DFT results

We ran transition-state theory on rev-vdW-DF2//r2SCAN+rVV10 on the reaction O-H* + Ta(NMe2)5 → O-Ta(NMe2)4* + HNMe2 (Ta(NMe2)5 = pentakis(dimethylamido)tantalum) at a full inhibitor layer of acetic acid (bound by AcOH + OH* → C2H3O2* + H2O; 3.4 per nm²) on amorphous SiO2 with 4.1 OH per nm² (1.45 nm² cell, gas at 10 Pa) (remark: not checked against measurements; one patch of a glass that a learned potential made; the slab has a lower form; with estimated vibrations) and found that its Arrhenius activation energy of the reaction from the adsorbed state at 250 °C is 1.54 eV, its decadic logarithm of the rate coefficient in s⁻¹ for reaction out of the adsorbed state at 250 °C is -1.8 and its log10 γ (γ = reaction probability per collision) at 250 °C is -19.7. We ran PBEsol on r2SCAN geometries on interstitial Cu in amorphous Al2SiO5 (q = +1, cell-to-cell mean) (remark: not checked against measurements; a learned potential made the glass) and found that its activation barrier for moving 10 Å from the ground-state site is 1.32 eV. We ran r2SCAN+SOC on AgMo6Se8 (R-3) (DFT-r2SCAN optimised crystal structure) and found that its ballistic-limit conductance per cross-sectional area, current crossing the (0001) plane is 0.191 ×10¹⁵ S/m², its ballistic-limit conductance per cross-sectional area, current crossing the (10-10) plane is 0.179 ×10¹⁵ S/m², its ballistic-limit conductance per cross-sectional area, current crossing the (11-20) plane is 0.175 ×10¹⁵ S/m² and its ballistic-limit conductance per cross-sectional area, current crossing the (10-11) plane is 0.179 ×10¹⁵ S/m². When gaseous Ti(GeH3)Cl2 (name: dichloro(germyl)titanium) is calculated with ωB97M-V//ωB97X-D3(BJ) (remark: not checked against measurements; a ground state's spin is unsure), the IP_ad (cation rearranges during geometry optimization) is 7.94 eV. When the etch step (*Si)(*SiH)2SiH + HF(g) + HF(g) → (*Si)(*SiH)2SiF + HF(g) + H2(g) (HF replacing H, with a second HF as the proton's relay) on H-terminated Si(110) (one H per surface Si atom) (simulation cell of 1.25 nm²) is calculated with HSE06-D3(BJ)//r2SCAN+rVV10 with a CCSD(T) cluster correction (remark: r2SCAN+rVV10 missed its lab check on barriers), the activation barrier relative to the adsorbed reactants is 1.72 eV, the ΔE‡ measured from the separated reactants is 1.34 eV and the E(TS) − E(adsorbed products) is 2.55 eV. When aniline adsorbed on bare amorphous HfO2 surface (A = 1.19 nm² per cell) is calculated with ωB97M-V//r2SCAN+rVV10 (remark: not checked against measurements; one patch of a glass that a learned potential made), the ΔE_ads for the molecularly adsorbed state (negative = stable) is -2.27 eV. We ran one-shot HSE06 on r2SCAN+rVV10 orbitals and geometries on a free-standing (001) film of 6 cation layers cut from θ (C2/m) Al2O3 (indexed on a 11.8 × 2.9 × 5.6 Å cell, 2×1 cell, with 2 HCl taken up on each face per 34 Å² cell) (remark: this method missed its lab check; sensitive to the arrangement of H; the k-mesh can miss a band edge) and found that its ionisation energy from the bulk band edge (mean of both faces) is 9.12 eV. When polar orthorhombic (Pca21) HfO2 with La on 6.25% of the cation sites and compensating vacancies on 1.56% of the O sites ((001) film at +3% biaxial strain, one quasi-random Hf30La2O63 cell) is calculated with r2SCAN+rVV10, the mass density is 9.763 g/cm^3 and the effective polar phonon frequency ω_eff is 258 1/cm.